First-principles data

## NiIrTa in P63/mmc
PBEsol results
phonon-limited resistivity at 300 K: 22.9 μΩ cm